DFT results

formula & space group & case & method & remark & result & experimental value \\
\hline
the aqueous cleavage of the Si-O bond of SiH-O at a corner of the cage Si4O6, whose other corners bear H (a cluster model of hydrogen silsesquioxane) by water (helped by H3PO4) & - & 3 further explicit waters, etchant at 1 mol/L, associative path & PBE0-D3(BJ)/SMD//B3LYP-D4 & this method missed its lab check & reactant-complex free energy at 25 °C, referenced to the free reactants 28.7 kJ mol⁻¹; G_rel of the 1st TS (forming Si–O bond, 25 °C, zero at separated reactants) 34.9 kJ mol⁻¹; G(first intermediate, adduct) − G(separated reactants) at 25 °C 21.5 kJ mol⁻¹; Gibbs free energy of TS2 (Si–O bond formation) relative to the separated reactants at 25 °C 51.6 kJ mol⁻¹; G(INT2, adduct) − G(separated reactants) at 25 °C 43.7 kJ mol⁻¹; ΔG‡ for Si-O bond cleavage via TS3 measured from the separated reactants at 25 °C 57.1 kJ mol⁻¹ & - \\
H–N bond scission in adsorbed NH to give adatoms on Rh(111) precovered with NH at 6.0 nm⁻² & - & 1.01 nm² of surface per periodic cell & RPBE//rev-vdW-DF2 & not checked against measurements; the layer rearranges into a higher form than its reference, and a lower one may exist & reaction energy with each species adsorbed separately 0.11 eV & - \\
surface reaction AlH(CH₃)₂* + TiF₄* → AlH(CH₃)₂F* + TiF₃* on the Al-terminated γ-TiAl(110) surface & - & - & harmonic transition-state theory on RPBE//rev-vdW-DF2 & may include the slab's own magnetism & log10 of the reverse rate coefficient in s⁻¹ per surface site at 300 °C, for unit coverages of the reacting species 8.2 & - \\
a regular Al-O bond near the interface of Al2O3 on cation-terminated In0.5Ga0.5As(001) & - & 1.3 Å into the amorphous Al2O3 from interface 1, the upper cation-terminated (001) face of In0.5Ga0.5As against Al2O3, total charge 0, reaction: among the atoms of Al-O + H2, a step that breaks Ga-O, O-Al, O-Al and H-H and forms Ga-H, In-O and O-H & DFT-r2SCAN & one path at one site in one model; a more direct path may be much lower; the start differs between HSE06 and r2SCAN; not checked against measurements & forward activation energy 1.77 eV & - \\
gaseous TiF4(NCMe) & - & name: (acetonitrile)tetrafluorotitanium & binary-encounter-Bethe (BEB) theory on Hartree-Fock orbitals with an ωB97M-V threshold & not checked against measurements; Hartree-Fock's electronic state may differ from DFT's & σ_max (total electron-impact ionization) 11.7 Å²; electron energy E_max at peak ionization cross section 108 eV & - \\
a-SiN:H with 20 at.% H (Si₄₄N₆₂H₂₆ model) & - & reaction Si-H + H2S → Si-SH + H2 of one molecule with one Si-H bond, attack at Si bearing 1 H and 3 N, leaving H attached to 1 Si, one 1.48 Å bond chosen as representative & r2SCAN on r2SCAN+rVV10 geometries & barely checked against measurements; the glass is a bond-switching model; probably about 0.2 eV too low, to judge by coupled cluster on molecules & transition-state energy relative to the gas-phase molecule and pristine glass 2.34 eV; transition-state energy above the molecule's lowest state beside the bond 1.31 eV & - \\
cubic TaC & Fm3̄m & Ag_Ta & DFT-r2SCAN & - & QTAIM atomic charge q(Ag) 0.49 e; magnetic moment on the Ag atom 0.0 μB; V_rel 3.7 Å^3; minimum Ag-C distance 2.34 Å & - \\
α-cristobalite SiO₂(101) surface with 4.9 single silanol groups per nm² & - & band of the antisymmetric C-H stretch of CH3 bonded to C (the higher in wavenumber of 2 such; 2 modes per cell) at the reacting site after the step O-H* + Hf(MeCp)2Me(OMe) → O-Hf(MeCp)2(OMe)* + CH4, cell covering 1.6 square nanometres & DFT-PBEsol & such values missed their lab check in r2SCAN+rVV10; the product may have lower forms & intensity-weighted harmonic frequency ΣI_iω_i/ΣI_i 3050 cm-1 & - \\
cubic AlRu & Pm3̄m & random substitution of aluminum by ruthenium, 11.8 defects per 100 lattice sites, i.e. 24% of the Al sublattice & r2SCAN on PBEsol geometries & run without spin, though such a defect may be magnetic & approximate Ru share of the projected DOS at the Fermi level 99 %; approximate Al share of the projected DOS at the Fermi level 1 % & - \\
monoclinic HfO₂ & P2₁/c & Cᵢ, charge +1, spin 1/2, about C1 symmetry, nucleus: Hf with 7 O at 2.04 to 2.32 Å, 3.35 Å from the atom with the most spin & DFT-HSE06 & the isotropic part lacks core polarization & A_iso(¹⁷⁷Hf) 15.1 MHz; ¹⁷⁷Hf anisotropic hyperfine parameter b (A∥ = a + 2b) 1.16 MHz & - \\
bare Cu(111) & - & reaction Si(nBu)(OH)3 → Si(nBu)(OH)2* + OH* (Si(nBu)(OH)3 = butyltrihydroxysilane), 0.88 nm² cell & RPBE//r2SCAN+rVV10 & r2SCAN+rVV10 missed its lab check on barriers & ΔETS (vs. separated reactants) 2.23 eV & - \\
reaction AlCpCl2* → AlCpCl* + Cl* on Al-terminated Al3Ti(110) & - & - & harmonic transition-state theory on r2SCAN+rVV10//rev-vdW-DF2 & the same calculation in rev-vdW-DF2 missed its lab check on barriers & log₁₀ of the forward rate constant kf (s⁻¹) at 200 °C 10.8; log₁₀ of the forward rate constant kf (s⁻¹) at 300 °C 11.2; log₁₀ of the forward rate constant kf (s⁻¹) at 400 °C 11.4; log10 of the reverse rate coefficient in s⁻¹ per surface site at 300 °C, for unit coverages of the reacting species 12.3; log10 of the fraction of gas-phase collisions with the surface that lead to reaction at 300 °C 0.0 & - \\
glassy In₂O₃ & - & O atom (bonded to 3 In; 2.49 Å from the defect) at interstitial H (charge -1; as a hydroxyl; nearest metals In at 2.5 Å, In at 2.5 Å, In at 2.6 Å, In at 2.8 Å and In at 2.8 Å) & DFT-r2SCAN & not checked against measurements; a learned potential made the glass; it may ionize in a larger cell; metals trap two of the electrons, and in HSE06 such forms are almost never as stable as charge +1; includes a lasting rearrangement of the glass; without the cell's charged background, about 0.2 eV higher per unit of positive charge; with the core hole its sign may differ & ΔEB(O 1s, initial state) with respect to the pristine-film O average -0.12 eV; initial-state ΔBE(O 1s) vs. the same atom without the defect 0.07 eV & - \\
ZrCl₄ on amorphous InGaZnO₄ with 6.9 OH/nm² & - & associative (non-dissociative) adsorption at 0.86 nm⁻² & r2SCAN+rVV10 & not checked against measurements; one small patch, and a learned potential made the glass; the surface is metastable, as it has a lower form; a bond of the surface opens & Ead (negative values indicate attraction to the surface) -2.94 eV & - \\
clean W(110) vs. a-Si₃N₄, σ(NH₂) = 4.3 nm⁻², σ(NH) = 4.3 nm⁻² & - & initial uptake of tris(dimethylamino)silane after the inhibitor (dimethylamino)trimethylsilane (100 Pa; a full layer wherever it stays), precursor partial pressure 10 Pa & transition-state theory on rev-vdW-DF2//r2SCAN+rVV10 (no better than guessing on published processes) & this method missed its lab check on sticking probabilities; first steps on ideal surfaces, not a film's selectivity; one patch of a glass that a learned potential made; the limits are for a further step that takes 1 s or no time; the reference surface relaxed to a lower form; the slab has a lower form; this approach missed its lab check on selectivity; uptake on W(110) may be too high & lower bound on log10(r_uptake on W(110) / r_uptake on Si₃N₄) at 150 °C -18.8; lower bound on log10(r_uptake on W(110) / r_uptake on Si₃N₄) at 250 °C -17.9; lower bound on log10(r_uptake on W(110) / r_uptake on Si₃N₄) at 350 °C -17.4; upper limit of the log10 uptake-rate ratio W(110)/Si₃N₄ at 150 °C -7.9; upper limit of the log10 uptake-rate ratio W(110)/Si₃N₄ at 250 °C -6.7; upper limit of the log10 uptake-rate ratio W(110)/Si₃N₄ at 350 °C -5.8 & - \\
gas-phase reaction CH3CH2CH3 → CH3CHCH3 + H & - & - & ωB97M(2)//PBE0-D3(BJ) & not checked against measurements & molar enthalpy of reaction at 298 K 413.2 kJ mol⁻¹ & - \\
gaseous CoCp(CO)(PH3) & - & name: carbonyl(cyclopentadienyl)(phosphine)cobalt & B2GP-PLYP-D3(BJ)//ωB97X-D3(BJ) & not checked against measurements & vertical detachment energy (VDE) of the anion 1.04 eV & - \\
4H-SiC & - & Agᵢ, total spin moment of 1 μB in the 0 charge state and 0 μB in the -1 charge state, with a metastable structure in the 0 charge state & r2SCAN + one-dimensional multiphonon theory with HSE06 coupling & one charge is never the lowest (negative U); from an extrapolated curve; other routes probably dominate; such values missed their lab check badly, and real capture can be far faster & hole capture cross-section σp at 300 K via direct multiphonon emission, defect charge q = -1 before capture 2e-22 cm² & - \\
MgCu2 & Fd-3m & - & DFT-PBEsol & - & unit cell dimension a 6.9354 Å & a = 7.027 Å (C15 Cu2Mg type) \\
gaseous SiCl(NHMe)⁺ & - & doublet, cation of: chloro(methylamido)silicon & ωB97X-D3(BJ) & - & silicon–chlorine distance 1.973 Å; silicon–nitrogen distance 1.640 Å; Cl–Si–N angle 121 deg & - \\
an isolated pair of neutral Rh atoms & - & lowest electronic state found & scalar-relativistic r2SCAN & - & highest occupied orbital eigenvalue εH at 1.4 Å -4.11 eV; highest occupied orbital eigenvalue εH at 1.5 Å -3.52 eV; highest occupied orbital eigenvalue εH at 1.6 Å -4.00 eV; highest occupied orbital eigenvalue εH at 1.8 Å -4.72 eV; highest occupied orbital eigenvalue εH at 2 Å -4.98 eV; highest occupied orbital eigenvalue εH at 2.2 Å -4.90 eV & - \\
atomic Mo adsorbed on Mo/N-terminated β-Mo2N(001) & - & - & rev-vdW-DF2 & - & sum of net atomic Bader charges over the adsorbate -0.07 e; adsorbate-induced work function change, one adsorbate per 1.08 nm² -0.25 eV; maximum harmonic vibrational wavenumber of the adsorbate 172 cm-1 & - \\
beta-Si3N4 & P63/m & interstitial C, charge +3, spin 1/2, about Cs symmetry, nucleus: Si with 4 N at 1.72 to 1.75 Å, 4.32 Å from the atom with the most spin & DD-PBE0 on HSE06 geometries & the isotropic part lacks core polarization & isotropic hyperfine constant a(²⁹Si) -14.0 MHz; ²⁹Si dipolar hyperfine coupling T (A∥ = a_iso + 2T) -1.61 MHz & - \\
one Ni atom on a free-standing pristine SnS₂ monolayer with the octahedral 1T structure & - & - & RPBE on r2SCAN+rVV10 geometries & not checked against measurements & through-sheet diffusion barrier from where the atom lands 2.17 eV & - \\
stack of GeO2 on Ge(001) (model 2) & - & heterointerface 1 & TASK & one small model of the interface; the same calculation in HSE06 missed its lab check & height of the Ge valence band maximum above that of amorphous GeO₂ 2.81 eV; E_CBM(a-GeO₂) − E_CBM(Ge) 1.70 eV & - \\
wurtzite AlN with Lu on 41.7% of the cation sites & - & stress-free, one quasi-random Al28Lu20N48 cell & DFT-r2SCAN & - & static k value perpendicular to the c-axis at fixed strain 9.63; low-frequency dielectric constant for E ∥ c, clamped cell 12.50 & - \\
monoclinic Hf₀.₇₅Zr₀.₂₅O₂, space group P21/c & - & zero external stress, random alloy modelled by one Hf₂₄Zr₈O₆₄ SQS & r2SCAN+rVV10 & - & volumetric mass density 9.097 g/cm^3; effective polar optical phonon frequency 348 cm-1 & - \\
gas-phase dissociation Mo(MeCp)(CO)2(NO) → Mo(MeCp)(CO)2 + NO & - & - & PBE0-D3(BJ)//ωB97X-D3(BJ) & not checked against measurements & 0 K bond dissociation energy 3.46 eV & - \\
monoclinic ZrO₂ & - & Fᵢ, total spin moment of 1 μB in the 0 charge state and 0 μB in the -1 charge state, with a metastable structure in the 0 charge state & HISS & such values missed their lab check & vertical photoluminescence energy for electron capture at charge 0 2.64 eV; vertical photoionization energy for electron emission from charge state -1 5.99 eV & - \\
clean Pt(111) & - & HfI4 adsorbed, supercell area 1.07 nm², p_gas = 10 Pa & transition-state theory on rev-vdW-DF2//r2SCAN+rVV10 & this method missed its lab check on desorption; its electronic state is in doubt & log₁₀ of the equilibrium fractional surface coverage of the undissociated molecule at 250 °C, reactions excluded 0.0 & - \\
oxygen vacancy (V_O) in amorphous indium gallium zinc oxide with In:Ga:Zn = 1:3:6 & - & O site with 2 Ga + 1 Zn neighbours, averaged over 4 sites, EF = CBM, ½O₂ reference & DFT-HSE06 & a learned potential made the glass; not checked against measurements & E_form, charge state +2 3.96 eV & - \\
amorphous In-Ga-Zn-O (In:Ga:Zn = 5:1:3) & - & O atom (bonded to 2 In and 2 Zn; 3.03 Å from the defect) at an O vacancy holding one H (charge +1; as H on metal; the missing O was bonded to 3 In and 1 Zn; nearest metals Zn at 1.8 Å, In at 2.2 Å, In at 2.3 Å, In at 2.5 Å and In at 3.6 Å) & DFT-r2SCAN & such values missed their lab check; a learned potential made the glass; the sign means little, as η is near 1 & C_Q (e²qQ/h) of ¹⁷O -2.28 MHz; quadrupolar asymmetry parameter ηQ 0.95 & - \\